Within r2SCAN meta-GGA, zirconium telluride (ZrTe) (Pnma) (same cell size and shape as TiTe) is found to have a density of states within about 0.2 eV of the Fermi level of 0.445 states/eV per atom.

RuRhGa2 (P4/mmm) (on the lattice of RuRhAl2) was studied in HSE06 hybrid DFT, where its density of states within about 0.2 eV of the Fermi level equals 0.194 states/eV per atom and its mean Fermi velocity equals 10.90 10⁵ m/s.